Compound	Space group	Theory	E_form [eV/atom]
V4S3Se3Te2	Pm	PBE+D3(BJ)	-0.7